DD-r2SCAN run on ZrSiO4 (zirconium silicate) [I41/amd, tetragonal], nitrogen-yttrium pair (N_O–Y_Zr), global-minimum configuration found for each charge state (remark: the pair may not be bound; not checked against measurements) finished: charge-state transition level (-/0) referenced to the VBM = 2.70 eV, d(ET − EV)/dp, 0/-1 level = 0 meV/GPa, pressure derivative of the (0/-1) level depth below the conduction-band minimum = 26 meV/GPa
PBEsol ΔSCF on r2SCAN+rVV10 geometries run on amorphous HfO2 with 6.7 F atoms/nm², As atom (bonded to 3 H, and to Hf of the surface) of intact adsorbed AsH3, areal coverage of 0.84 per square nanometer (remark: not checked against measurements; one small patch, and a learned potential made the glass; the surface is metastable, as it has a lower form; a bond of the surface opens) finished: As 3d5/2 chemical shift referenced to the arsenic atom bonded to 3 H in the free AsH3 molecule = 0.04 eV
r2SCAN run on intermetallic Ni2Al3 [P-3m1, trigonal], gallium-on-nickel substitution (Ga_Ni), chemical-potential range limited by precipitation of the pure elements or by vacancies forming spontaneously, without other compounds as competing phases (remark: not checked against measurements) finished: solution energy of Ga under Ni-rich conditions, relative to bulk Ga = 1.52 eV, solution energy of Ga under Al-rich conditions, relative to bulk Ga = -0.07 eV
RPBE//rev-vdW-DF2 run on SiBr2I2 adsorbate on Mo5Si3(110), Si-terminated (remark: the same calculation in rev-vdW-DF2 missed its lab check) finished: E_ads (negative if bound) = -0.62 eV, ΔE_form (ref. HBr(g), SiH4(g), HI(g), H2(g)) = -3.09 eV
HSE06 on r2SCAN geometries run on non-crystalline In–Ga–Zn oxide with [In]:[Ga]:[Zn] = 1:2:1, Ga atom (bonded to 4 O; 2.96 Å from the defect) at interstitial H (charge -1; as a hydroxyl; nearest metals Ga at 2.4 Å, Ga at 2.4 Å, In at 2.8 Å, Ga at 2.9 Å and Ga at 3.0 Å) (remark: such values missed their lab check; a learned potential made the glass; it may ionize in a larger cell; metals trap two of the electrons, and in HSE06 such forms are almost never as stable as charge +1; includes a lasting rearrangement of the glass; the sign means little, as η is near 1) finished: ⁷¹Ga C_Q = 14.5 MHz
r2SCAN run on cubic yttria, germanium-silicon pair (Ge_Y–Si_Y), net charge -2, at the Y lattice position having 6 O atoms 2.25 to 2.33 Å away (remark: such values missed their lab check, which had only other elements) finished: Y 3d binding energy shift from the defect-free crystal in the initial-state approximation, for one atom 3.2 Å from the defect centre (lower value of 2 site types at this distance) = -0.31 eV, initial-state chemical shift of the yttrium 3d binding energy, referenced to the perfect lattice, for the atom with the higher value of 2 distinct kinds lying 3.2 Å from the centre of the defect = -0.06 eV, Y 3d EB(defective) − EB(pristine) in the initial-state picture for an atom 4.7 Å from the defect centre = -0.87 eV, Y 3d EB(defective) − EB(pristine) in the initial-state picture for an atom 5.1 Å from the defect centre = -0.77 eV
DLPNO-CCSD(T)/CBS//B3LYP-D4 plus ωB97M-V/SMD solvation run on Si–H bond of the cluster SiH(NH2)2–H (hydrogen-rich nitride/polysilazane model) oxidized by aqueous H2O2, reactants plus 3 explicit H2O, etchant conc. 1 M, multistep oxidative route (remark: this method missed its lab check) finished: ΔG(separated reactants → reactant complex) at 25 °C = 23.9 kJ/mol, G_rel of the 1st TS (Si–O formation with 2-fold H transfer, 25 °C, separated reactants as reference) = 76.6 kJ/mol, relative Gibbs energy of intermediate 1 (adduct, 25 °C, separated reactants = 0) = 61.2 kJ/mol, Gibbs free energy of the second intermediate (adduct) relative to the separated reactants at 25 °C = -4.4 kJ/mol, Gibbs free energy of TS3 (Si–O bond formation with H transfer) relative to the separated reactants at 25 °C = 50.4 kJ/mol, Gibbs free energy of the third intermediate (adduct) relative to the separated reactants at 25 °C = 29.4 kJ/mol
harmonic transition-state theory on rev-vdW-DF2 run on reaction Ru(cod)(CO)3* → Ru(cyclo[CCH2CH2CHCHCH2CH2CH])(CO)3* + H* on Ru(0001) precovered with 7.5 CO per nm², 1.59 nm² cell, cod: 1,5-cyclooctadiene (remark: this method missed its lab check on clean surfaces' barriers; a ligand is bound by another atom than usual; may be too fast, as any rise to the separated fragments isn't counted) finished: log₁₀ of the forward rate constant kf (s⁻¹) at 200 °C = 8.4, log₁₀ of the forward rate constant kf (s⁻¹) at 300 °C = 9.1, log₁₀ of the forward rate constant kf (s⁻¹) at 400 °C = 9.6